DFT results

[DFT (r2SCAN)] Si (elemental silicon), nitrogen–carbon complex (N_Si–C_i), most stable configuration of each charge state: (0/−1) acceptor level above the valence band = 0.70 eV, rate of change with pressure of ET − EV for the (0/-1) level = -15 meV/GPa, pressure derivative of the (0/-1) level depth below the conduction-band minimum = -2 meV/GPa
[ωB97M-V//ωB97X-D3(BJ)] gas-phase reaction C2HF⁻ → C2F⁻ + H, parent molecule: fluoroacetylene (remark: not checked against measurements; the ion is at best metastable): energy change on dissociation at 0 K = 2.25 eV
[r²SCAN with a full core hole] amorphous InGaZnO4, O atom (neighbours Zn at 1.93 Å (which has 4 O), Zn at 2.04 Å (5 O), In at 2.12 Å (5 O)), defect-free, quenched sample 3, 1 eV broadening, energy scale calibrated to ZnO's measured peak (remark: such values missed their lab check; a learned potential made the glass): leading-edge position of the O K-edge XAS at σ_abs = 0.25 Mb = 531.01 eV, E_centroid (O K-edge XAS, 528–548 eV) = 538.30 eV, O K-edge XANES peak energy (peak 1 of 4) = 534.0 eV, O K-edge NEXAFS peak energy (2nd peak out of 4) = 536.0 eV, oxygen K-edge NEXAFS peak position (3rd peak out of 4) = 539.0 eV, O K-edge XANES peak energy (peak 4 of 4) = 544.8 eV
[detailed balance with unit sticking on optB88-vdW//rev-vdW-DF2] adsorbed AlH(CH3)2 on Al-terminated Al3Ti(110) (remark: the same calculation in rev-vdW-DF2 missed its lab check on binding energies; some starts fell apart, so it may be short-lived): log10 of the rate constant for desorption in s⁻¹ at 200 °C = 3.4, log10 of the rate constant for desorption in s⁻¹ at 300 °C = 5.8, log10 of the rate constant for desorption in s⁻¹ at 400 °C = 7.6
[CCSD(T)//PBE0-D3(BJ)] gas-phase reaction GaMe2(CH2tBu) → GaMe2 + CH2tBu (remark: not checked against measurements): bond dissociation enthalpy at 298 K = 310.5 kJ/mol
[harmonic transition-state theory on optB88-vdW//rev-vdW-DF2] dissociation of CH2N* into CH2* and N* on the Si-terminated HfSi(210) surface (lattice parameters b < c < a) (remark: the same calculation in rev-vdW-DF2 missed its lab check on barriers): decadic logarithm of the forward rate coefficient in s⁻¹ at 200 °C = -3.3, decadic logarithm of the forward rate coefficient in s⁻¹ at 300 °C = -0.3, decadic logarithm of the forward rate coefficient in s⁻¹ at 400 °C = 1.7, log10 kb (s⁻¹ per site, unit coverages) at 300 °C = -5.5
[r²SCAN+rVV10//rev-vdW-DF2] W(CH3C(CH2)(CH3)N)((CH3)3CN) adsorbed on Si-terminated tetragonal WSi2(112) (remark: the same calculation in rev-vdW-DF2 missed its lab check): ΔEf [W(s), CH4(g), NH3(g), H2(g) reference] = 4.57 eV
[DFT (r2SCAN)] PtSi (platinum monosilicide) (Pnma), unsupported 0.72-nm-thick nanosheet with (010) faces, made, 4 atomic layers thick, [001] transport direction, T = 300 K (remark: not checked against measurements): width-normalized ballistic conductance at ΔEF = -0.2 eV = 3.31 G₀/nm, width-normalized ballistic conductance at ΔEF = -0.1 eV = 3.51 G₀/nm, width-normalized ballistic conductance at ΔEF = +0.1 eV = 3.43 G₀/nm, width-normalized ballistic conductance at ΔEF = +0.2 eV = 3.18 G₀/nm
[r²SCAN+rVV10 with PBEsol's Born charges and ε∞] rutile TiO2 with 2 Ga for Ti and 1 O vacancy in 8 formula units, lowest arrangement found, (110) film at +2% biaxial strain, space group P1, the ideal rutile cell's axes a ≤ b, single domain at 0 K and fixed strain (remark: this method missed its lab check; for one orientation of the dopants; the cell is polar, so this may be a frozen ferroelectric's response; undoped rutile TiO2 comes out much too soft): cross-plane relative permittivity εr from the D–E chord between ±1 MV/cm = 52.3, out-of-plane induced polarization at 1 MV/cm (stiffer sense) = 4.40 μC/cm², out-of-plane energy storage density at 1 MV/cm (stiffer polarity) = 2.16 J/cm³
[rev-vdW-DF2//r²SCAN+rVV10] initially bare Cu(111), after adsorbing 6.1 Br per nm², removal of one surface atom as Cu(g), 0.66 nm² cell (remark: not checked against measurements; an upper bound): energy required for removal at the least strongly held site found, any ligands being taken from the surface = 4.02 eV
[B2GP-PLYP-D3(BJ)//ωB97X-D3(BJ)] gaseous Ti(OMe)3⁻, singlet, anion of: trimethoxotitanium (remark: more diffuse functions might bind the anion more): ΔE(singlet → triplet) excluding zero-point energy = 0.32 eV
[DFT (r2SCAN)] 6R-CaGe2 (R-3m), r2SCAN structure: G/A (ballistic) across (0001) = 0.0568 ×10¹⁵ S/m², G/A (ballistic) across (10-10) = 0.0756 ×10¹⁵ S/m², G/A (ballistic) across (11-20) = 0.0757 ×10¹⁵ S/m², G/A (ballistic) across (10-11) = 0.0760 ×10¹⁵ S/m²
[transition-state theory on PBE0-D3(BJ)] the gas-phase reaction NbEt5 + H2O → NbEt4(OH) + C2H6 (remark: not checked against measurements; the barrier from the reactants' complex may be much higher): log10(k_obs/s⁻¹) under pseudo-first-order conditions, 100 Pa co-reactant, 200 °C = -0.3, log10(k_obs/s⁻¹) under pseudo-first-order conditions, 100 Pa co-reactant, 300 °C = 0.1, log10(k_obs/s⁻¹) under pseudo-first-order conditions, 100 Pa co-reactant, 400 °C = 0.4
[r²SCAN+rVV10] free-standing (011) slab of polar orthorhombic (Pca21) HfO2 with 8 cation layers, polar axis: c, surface substitution: one O by 2 F, substitutions per face: 1, cell area: 37 Å² (remark: not checked against measurements; it may have no barrier to the lower form; only metastable): average bond length in cation layer 7 from the positive polar surface = 2.162 Å, average bond length in cation layer 8 from the positive polar surface = 2.067 Å
[ωB97M-V//ωB97X-D3(BJ)] Ru(CO)(NH3)⁺ → NH3⁺ + Ru(CO) (gas phase) (remark: not checked against measurements; a ground state's spin is unsure): energy change on dissociation at 0 K = 4.81 eV
[r²SCAN on r²SCAN+rVV10 geometries] amorphous CaMgSi2O6, reaction Mg-O + H2O → Mg-OH + H-O of one molecule with one Mg-O bond, at one 2.02 Å bond picked for a low transition state and for a low product, with the attacked Mg bonded to 5 O, and the leaving O to 1 Si, 1 Mg and 1 Ca at angles of 88° and 118° to the bond (remark: the same calculation in r2SCAN+rVV10 missed its lab check on reaction energies; a learned potential made the glass; other bonds change too; the search is unsure in glasses with a metal; the attacked bond doesn't fully break; includes a lasting rearrangement of the glass): reaction energy relative to the gas-phase molecule and the pristine glass (negative = exothermic) = -0.96 eV
[scalar-relativistic r²SCAN] pair of neutral Rb and Pt atoms in vacuum, for the lowest-energy unrestricted determinant found: ⟨S²⟩ at 1.4 Å = 0.76, ⟨S²⟩ at 1.5 Å = 0.76, ⟨S²⟩ at 1.6 Å = 0.76, ⟨S²⟩ at 1.8 Å = 0.76, ⟨S²⟩ at 2 Å = 0.76, ⟨S²⟩ at 2.2 Å = 0.75
[harmonic transition-state theory on r²SCAN+rVV10//rev-vdW-DF2] the reaction Al(CH3CH(CH2)CH3)2(CH3CH(CH3)O)* → Al(CH3CH(CH2)CH3)2* + CH3CH(CH3)O* on Al-terminated γ-TiAl(110) (remark: the same calculation in rev-vdW-DF2 missed its lab check on barriers; the slab's lower magnetic state isn't used): decadic logarithm of the forward rate coefficient in s⁻¹ at 200 °C = 4.1, decadic logarithm of the forward rate coefficient in s⁻¹ at 300 °C = 5.7, decadic logarithm of the forward rate coefficient in s⁻¹ at 400 °C = 6.8, log10 kb (s⁻¹ per site, unit coverages) at 300 °C = 6.7, log10 of the reactive sticking coefficient at 300 °C = 0.0
[rev-vdW-DF2] MoO2(CH3)Cl* + H* → MoO2Cl* + CH4* on Mo(110) (remark: this method puts whole depositions too far uphill): reaction energy at infinite separation of the adsorbed species = 0.41 eV
[DFT (r2SCAN)] the Σ17 (223)[1-10] symmetric tilt grain boundary in bcc Nb (remark: not checked against measurements): work of separation per unit area = 4.16 J m-2
[r²SCAN-D4//ωB97X-D3(BJ)] gaseous MoH(CO)2, name: dicarbonylhydridomolybdenum (remark: not checked against measurements; a ground state's spin is unsure): adiabatic ionisation potential (AIP) = 7.65 eV, adiabatic electron affinity (AEA) = 1.63 eV, anion vertical detachment energy = 2.71 eV
[PBE0-D3(BJ)//ωB97X-D3(BJ)] reaction CCl2I(g) + e⁻ → CCl2(g) + I⁻(g) (remark: not checked against measurements): thermochemical threshold at 0 K = -1.09 eV
[r²SCAN+rVV10] non-crystalline SiCN hydrogenated to 39 at.% H (cell formula Si36N22C28H54), one Ar atom, at the diffusion bottleneck of one supercell, ring containing 13 Si, 10 C and 3 N, centred 1.73 Å from the nearest atom of the undistorted network, closest approach Ar···H 2.40 Å (remark: not checked against measurements; the glass is a bond-switching model; the top is approximate, as no saddle converged): permeation barrier (highest point on the lowest-barrier path through the glass, relative to the free gas) = 0.63 eV, overall diffusion barrier along the optimal minimum-energy path (MEP) through the glass, referenced to the lowest-energy site = 0.87 eV, permeation-barrier zero-point correction ΔE_ZPE = 0.02 eV
[DFT (PBEsol)] the a fault with a vector of about [0.7 -0.7 0.5], which began as the antiphase boundary on (1 1 0) with displacement vector 1/2[1 -1 1] in CsCl-type NiAl (remark: not checked against measurements; it slid to another displacement vector as it relaxed): APB formation energy per unit area = 0.516 J m-2
[r²SCAN on r²SCAN+rVV10 geometries] clean (0001)-oriented α-Al2O3 surface, reacted SiMe3(OH) (split into C2H7OSi (on Al and O) and CH3 (on Al)), adsorbate coverage of 0.73 per nm² (remark: other products may be lower): vacuum level (VL) shift due to the adsorbate, referenced to the adsorbate-free surface = -0.26 eV
[DFT (r2SCAN)] the Σ17 (410)[001] symmetric tilt grain boundary in CsCl-type RuAl (remark: a lower structure may exist): radius of the largest sphere that contains no nucleus = 2.15 Å
[r²SCAN+rVV10] HCl adsorbed on bare Al(111), coverage 0.91 per nm², reacted: split into Cl (on Al) and H (on Al), 1 Cl-H bond opened (remark: this method missed its lab check; other products may be lower): reactive adsorption energy from the gas (negative if exothermic) = -1.10 eV
[LDA on r²SCAN geometries] AlTi2N (P63/mmc), 1/3[11-20](0001) slip, glide plane in the 2.24 Å interlayer gap (remark: not checked against measurements): γus (normal and lateral relaxation) = 919 mJ/m²
[r²SCAN+rVV10] a-Si3N4 slab terminated by NH2 (4.3 nm⁻²) and NH (4.3 nm⁻²), trichloro(cyclopentadienyl)hafnium adsorbed on a full inhibitor layer of acetylacetone (enol) (bound by Hacac + NH2* → C5H7O2* + NH3; 3.4 per nm²), simulation cell cross-section 1.16 nm² (remark: not checked against measurements; one patch of a glass that a learned potential made; the slab has a lower form): molecular adsorption energy, E(surface + molecule) − E(surface) − E(molecule) = -1.16 eV
[scalar-relativistic r²SCAN] an isolated pair of neutral Ni and W atoms, lowest electronic state found, relative to the separate atoms (remark: not checked against measurements): energy relative to the separated atoms at R = 0.35 Å = 7391.0 eV, energy relative to the separated atoms at R = 0.4 Å = 4974.4 eV, energy relative to the separated atoms at R = 0.45 Å = 3464.2 eV, energy relative to the separated atoms at R = 0.5 Å = 2479.9 eV, energy relative to the separated atoms at R = 0.6 Å = 1325.2 eV, energy relative to the separated atoms at R = 0.7 Å = 715.1 eV
[r²SCAN+rVV10] AlMe3 adsorbed on hydroxylated bixbyite Y2O3(111), with 3.1 bridging OH per nm², coverage 0.52 per nm², intact: adsorbate charge state from Bader charge analysis (net charge, electron gain negative) = -0.01 e, adsorption-induced change in vacuum level, ΔE_vac = 0.47 eV
[harmonic transition-state theory on RPBE//rev-vdW-DF2] scission of SiHI3* into SiI3* and H* on the (100) face of the δ phase of Ni2Si terminated by Ni (axes b < a < c) (remark: it probably has a faster way to split): decadic logarithm of the forward rate coefficient in s⁻¹ at 200 °C = 13.0, decadic logarithm of the forward rate coefficient in s⁻¹ at 300 °C = 13.1, decadic logarithm of the forward rate coefficient in s⁻¹ at 400 °C = 13.1, log10 kb (s⁻¹ per site, unit coverages) at 300 °C = 7.6, log10 of the reactive sticking coefficient at 300 °C = 0.0